DFT results

Formula & Space group & Case & Theory & Remark & Result \\
\hline
nonstoichiometric perovskite SrHfO$_3$ missing 1 Hf and 2 O per 8-formula-unit supercell & - & lowest-energy configuration found, zero stress, space group P1, pseudocubic axes with a ≤ b ≤ c & PBEsol on r2SCAN+rVV10 geometries & not checked against measurements & ⟨Z*$_{aa}$⟩ of Sr 2.50 e; mean Sr BEC along b 2.53 e; average c-axis Born charge of strontium 2.42 e; ⟨Z*$_{aa}$⟩ of Hf 5.10 e; mean Hf BEC along b 5.03 e; average c-axis Born charge of hafnium 5.35 e \\
Si & - & pair made of the C interstitial and a substitutional B dopant, charge 0, C2v symmetry, local vibrational mode: the 3rd highest of 4, an asymmetric Si-B-Si stretch & DFT-r2SCAN & - & harm. freq. 679 cm-1; ω$_{harm}$ (64-site cell, 1 k-point) 670 cm-1; harmonic wavenumber ν̃ after ¹¹B → ¹⁰B isotope substitution of the defect boron atom 705 cm-1 \\
gas-phase reaction e + MoCl$_2$(NH$_2$) → NH$_2$⁺ + MoCl$_2$ + 2e & - & - & CCSD(T)//ωB97X-D3(BJ) & not checked against measurements & thermochemical onset at 0 K 14.82 eV \\
free-standing (100) slab of monoclinic (P21/c) HfO$_2$ with 6 cation layers & - & bare surfaces & r2SCAN+rVV10 & not checked against measurements & surface energy σ (mean of both faces) 2.2 J m⁻²; relative energy with the bulk monoclinic (P21/c) phase set to zero 623.1 meV per cation; absolute difference in E$_{vac}$ between the top and bottom surfaces 0.00 eV \\
N2 adsorbed on dried amorphous SiO2, with strained, exposed Si and 1.4 free OH per nm² & - & coverage 0.69 per nm², intact & ωB97M-V//r2SCAN+rVV10 & the same calculation in r2SCAN+rVV10 missed its lab check; one small patch, and a learned potential made the glass; the surface is metastable, as it has a lower form & adsorption energy, defined as E(adsorbate/surface) − E(surface) − E(free adsorbate) -0.21 eV \\
amorphous InGaZnO4 of low density (4.75 g/cm³) & - & O atom (bonded to 2 In, 1 Ga and 1 Zn; 3.03 Å from the defect) at an O vacancy (charge +2; the missing O was bonded to 2 In and 1 Zn; nearest metals In at 2.5 Å, Zn at 2.6 Å, In at 2.7 Å, Ga at 3.3 Å and Ga at 3.6 Å) & LAK on r2SCAN geometries & such values missed their lab check; a learned potential made the glass; the structure isn't a minimum in HSE06; includes a lasting rearrangement of the glass; the sign means little, as η is near 1 & C_Q (e²qQ/h) of ¹⁷O 3.11 MHz \\
gaseous Te(SiMe3)F⁻ & - & doublet, rearranged, anion of: fluoro(trimethylsilyl)tellurium & ωB97X-D3(BJ) & - & Hirshfeld charge q(Te) -0.33 e; Hirshfeld charge q(F) -0.29 e; net Hirshfeld spin population at the Te site 0.92; net Hirshfeld spin population at the F site 0.02 \\
reaction C2H5* → C2H4* + H* on Al-terminated θ-CuAl2(001) precovered with 4.1 C2H5 per nm² & - & cell cross-section 1.46 nm^2 & rev-vdW-DF2 & this method missed its lab check on clean surfaces' barriers; the surface itself rearranges & energy barrier for the surface reaction from the adsorbed initial state 1.35 eV; reverse activation barrier from the separately adsorbed products 1.16 eV; E$_{TS}$(covered) − E$_{TS}$(clean), both relative to the gas phase 0.15 eV \\
PH3 adsorbed on bare β-Mo2N(001) & - & coverage 0.69 per nm², intact & r2SCAN+rVV10 & the surface is metastable, as it has a lower form; at best metastable, as a reacted form is lower in r2SCAN+rVV10 & surface distortion energy 0.10 eV; adsorbate deformation energy 0.03 eV; interaction energy between the deformed adsorbate and the deformed surface -1.42 eV; non-local dispersion part of the adsorption energy -0.23 eV; zero-point vibrational energy difference upon adsorption 0.08 eV; highest harmonic vibrational frequency of the adsorbate 2416 cm-1 \\
Si-terminated HfSi(210) slab with H$_2$O adsorbed (bulk axes b < c < a) & - & - & r2SCAN+rVV10//rev-vdW-DF2 & the same calculation in rev-vdW-DF2 missed its lab check & energy of adsorption (negative = exothermic) -1.10 eV \\
unsupported 8-cation-layer (101) slab cleaved from ferroelectric o-Hf$_{0.5}$Zr$_{0.5}$O$_2$ (Pca21) & - & P ∥ c, alternating Hf/Zr planes, 1×2 cell, 3 OH⁻ (+ face) and 3 H⁺ (− face) adsorbed per 74 Å² & r2SCAN+rVV10 & not checked against measurements & mean QTAIM charge of the cations in cation plane 7 from the surface at the positive end of the polarization 2.66 e; mean QTAIM charge of the cations in cation plane 8 from the surface at the positive end of the polarization 2.60 e \\
regular Hf-O bond near the interface of monoclinic HfO2(001) on amorphous SiO2 & - & 0.3 Å into the monoclinic HfO2 from interface 1, total charge 0, reaction: Hf-O + H2O → Hf-OH + H-O & RPBE + transition-state theory with a kT/h prefactor & one path at one site in one model; not checked against measurements & log10 of the ZPE-corrected forward rate constant in s⁻¹ at 125 °C -1.8; log10 of the ZPE-corrected forward rate constant in s⁻¹ at 400 °C 4.4; zero-point-corrected log10 of the reverse reaction rate in s⁻¹ at 125 °C 5.1; zero-point-corrected log10 of the reverse reaction rate in s⁻¹ at 400 °C 8.6 \\
gas-phase dissociative electron attachment e⁻ + PdCp(OH) → Pd(OH)⁻ + Cp & - & - & PBE0-D3(BJ)//ωB97X-D3(BJ) & not checked against measurements; a ground state's spin is unsure & thermochemical onset at 0 K 1.03 eV \\
one N atom replacing one O atom in amorphous In-Ga-Zn oxide (In:Ga:Zn atomic ratio 3:1:2) & - & site: O, original bonds: O–Zn 1.93 Å, O–Zn 1.94 Å, O–In 2.05 Å & DD-PBE0 & a learned potential made the glass; not checked against measurements, and a related check on crystals missed; a single hole may be bound too weakly; one site in one model & effective correlation energy U 0.60 eV \\
elementary step CH$_3$N(CH$_2$)CHCHN(CH$_2$)CH$_2$* → CH$_3$N(CH)CHCHN(CH$_2$)CH$_2$* + H* on the Ni-terminated (100) surface of δ-Ni$_2$Si (axes b < a < c) & - & - & harmonic transition-state theory on RPBE//rev-vdW-DF2 & - & log10 of the forward rate constant in s⁻¹ at 200 °C 3.2; log10 of the forward rate constant in s⁻¹ at 300 °C 4.9; log10 of the forward rate constant in s⁻¹ at 400 °C 6.1; log10 of the backward rate constant in site⁻¹ s⁻¹ at 300 °C and unit coverages 7.4 \\
isolated K⁰–Kr⁰ atom pair & - & lowest unrestricted SCF solution located & scalar-relativistic Hartree-Fock & unlike r2SCAN's & N$_α$ − N$_β$ at R = 0.9 Å 3 \\
4H-SiC & - & Rh interstitial, spin magnetic moments of 2 and 1 μB in charge states +1 and 0, respectively, metastable in charge state 0 & DFT-r2SCAN & the spin is unsure; this method missed its lab check & trap level E$_t$ − E$_v$ (+/0) 0.93 eV; trap depth E$_c$ − E$_t$ (+/0) 1.68 eV \\
reaction [Ga(OH)$_3$–OSi(OH)$_3$]⁻(aq) + H$_3$PO$_4$(aq) (Ga–O cleavage, Ga silicate cluster model) & - & plus 3 explicit H2O, etchant conc. 1 M, route beginning with attachment of the incoming group to the metal & PBE0-D3(BJ)/SMD//B3LYP-D4 & this method missed its lab check; the metal has fewer neighbors than in many solids, so may react far more easily than its film; the metal may hold too few waters; ωB97M-V's barriers on metals are below measured ones; forms with a further bridge, which can be much lower, were left out & ΔG‡(25 °C, largest rise from reactants or any earlier minimum) 33.2 kJ mol⁻¹; log10 k (Eyring, per bond, k in s⁻¹, 25 °C, 1 M etchant) 7.0 \\
decomposition of adsorbed SiH$_3$N(C(CH$_3$)(NCH(CH$_3$)$_2$))(CH(CH$_3$)$_2$) to adsorbed SiH$_2$N(C(CH$_3$)(NCH(CH$_3$)$_2$))(CH(CH$_3$)$_2$) and an adsorbed hydrogen atom on the Ni/Si-terminated (111) surface of NiSi & - & - & harmonic transition-state theory on optB88-vdW//rev-vdW-DF2 & the same calculation in rev-vdW-DF2 missed its lab check on barriers & log10 of the forward rate constant in s⁻¹ at 200 °C 9.6; log10 of the forward rate constant in s⁻¹ at 300 °C 10.1; log10 of the forward rate constant in s⁻¹ at 400 °C 10.5; log10 of the backward rate constant in site⁻¹ s⁻¹ at 300 °C and unit coverages -2.1; log10 γ at 300 °C, γ = reaction probability per gas-surface collision 0.0 \\
corundum-type Ga$_2$O$_3$ & - & N interstitial, under the most favourable growth conditions for the dopant, Δμ_N = -1.03 eV relative to the elemental phase & r2SCAN with HSE06 band edges & a lower state may be missing; not checked against measurements & E$_{form}$ (E$_F$ at midgap) 6.83 eV \\
bare Ru(0001) & - & tetraisopropoxohafnium adsorbed on a full inhibitor layer of (dimethylamino)trimethylsilane (bound by SiMe3(NMe2) → SiC5H14N* + ½ H2; 1.9 per nm²), 1.57 nm² cell & optB88-vdW//r2SCAN+rVV10 & not checked against measurements & adsorption energy of the intact molecule, negative when bound -0.77 eV \\
loss of one H atom from adsorbed HCOOH to the Mo(110) surface, leaving HCOO* and H*, at an oxygen precoverage of 10.7 atoms per nm² & - & cell cross-section 1.12 nm^2 & optB88-vdW//rev-vdW-DF2 & the same calculation in rev-vdW-DF2 missed its lab check on clean surfaces' barriers; the layer has a lower arrangement that the search missed; counts from the reactant's rearranged layer; the top may be too high, as its layer is in a higher form than the reactant's & E$_{TS}$(covered) − E$_{TS}$(clean), both relative to the gas phase 0.89 eV \\
perovskite polymorph of NdGaO$_3$ & - & Pnma (No. 62), unstressed, pseudo-cubic axes ordered a ≤ b ≤ c & r2SCAN+rVV10 & not checked against measurements & mean interoctahedral B–X–B bond angle 154.1 deg; maximum absolute deviation of the lattice angles α, β, γ from 90° 0.8 deg \\
F on O's site in amorphous In-Ga-Zn oxide (In:Ga:Zn = 10:1:1) & - & at an O site originally bonded to In at 2.09 Å, In at 2.15 Å, In at 2.18 Å & DD-PBE0 & a learned potential made the glass; not checked against measurements; one site in one model & reaction energy for filling the oxygen vacancy with ½F$_2$ (charge state 0 → +1, Fermi level at the CBM, negative if favorable) -4.51 eV; reaction energy for filling the oxygen vacancy with ½F$_2$ (charge state +2 → +1, Fermi level at the CBM, negative if favorable) -4.70 eV \\
Pt5AlP & P4/mmm & r2SCAN structure & r2SCAN + spin-orbit coupling + Boltzmann transport with a constant relaxation time & the same calculation in r2SCAN missed its lab check on Hall coefficients for a constant mean free path; a component's sign depends on the scattering that is assumed & ordinary R$_H$ (B ∥ a, B → 0, 295 K) 13.3 ×10⁻¹⁰ m³/C; low-field ordinary Hall coeff. (295 K, B ∥ c, n-type negative) 0.386 ×10⁻¹⁰ m³/C; ordinary R$_H$ at 295 K (low-field limit, directional average, negative if electron-like) 9.01 ×10⁻¹⁰ m³/C \\
a-In-Ga-O (In:Ga = 1:5) containing an H_i defect & - & mean over samples & HSE06 + transition-state theory with r2SCAN prefactors & a learned potential made the glass; the activation energy is too high, to judge by measurements & log D (base 10, D in cm²/s) at 100 °C with E$_F$ pinned at the CBM and trapping in the -1 charge state -19.8; log D (base 10, D in cm²/s) at 200 °C with E$_F$ pinned at the CBM and trapping in the -1 charge state -15.8; log D (base 10, D in cm²/s) at 300 °C with E$_F$ pinned at the CBM and trapping in the -1 charge state -13.3; log D (base 10, D in cm²/s) at 400 °C with E$_F$ pinned at the CBM and trapping in the -1 charge state -11.5 \\
rutile TiO2 with 1 Pb for Ti and 2 interstitial H in 8 formula units & - & lowest arrangement found, stress-free, space group Cm & HSE06 on r2SCAN+rVV10 geometries & not checked against measurements & computed VBM–CBM gap 2.9 eV \\
anion dissociation (ZrOI⁻ → ZrI⁻ + O, gas phase) & - & - & ωB97M-V//ωB97X-D3(BJ) & not checked against measurements; spin-contaminated & ΔE of dissociation at 0 K 8.14 eV \\
amorphous Si3N4 with 4.3 NH2 and 4.3 NH per nm² & - & Mo(CO)6 adsorbed on a full inhibitor layer of butylamine (bound by BuNH2 → C4H11N*; 1.7 per nm²), 1.16 nm² cell & transition-state theory on r2SCAN+rVV10 & not checked against measurements; one patch of a glass that a learned potential made; the slab has a lower form; with estimated vibrations & Arrhenius activation energy for molecular desorption (250 °C) 0.47 eV; log10 of the frequency factor for molecular desorption in s⁻¹ at 250 °C 16.4; log10 of the molecular desorption rate constant in s⁻¹ at 150 °C 10.8; log10 of the molecular desorption rate constant in s⁻¹ at 250 °C 11.9; log10 of the molecular desorption rate constant in s⁻¹ at 350 °C 12.6 \\
amorphous In-Ga-Zn-O (In:Ga:Zn = 2:1:1) & - & Zn atom (bonded to 4 O; 3.52 Å from the defect) at an O vacancy (charge 0; the missing O was bonded to 2 In, 1 Ga and 1 Zn; nearest metals Zn at 1.4 Å, In at 2.3 Å, In at 2.4 Å, Ga at 2.4 Å and Zn at 3.5 Å) & LAK on r2SCAN geometries & such values missed their lab check; a learned potential made the glass; it may ionize in a larger cell & zinc-67 quadrupolar coupling C_Q -21.7 MHz \\
gaseous CoO2⁻ & - & quintet, anion of: cobalt dioxide & B2GP-PLYP-D3(BJ)//ωB97X-D3(BJ) & the singlet is spin-contaminated, so the true gap may differ much & singlet energy relative to the quintet (without ZPE) 0.08 eV \\
gaseous BH(OiPr)⁻ & - & singlet, anion of: hydrido(isopropoxo)boron & ωB97X-D3(BJ) & - & Hirshfeld charge q(B) -0.46 e; Hirshfeld charge of the monatomic H ligand on the B center -0.17 e; Hirshfeld (stockholder) charge of the isopropoxy moiety -0.37 e \\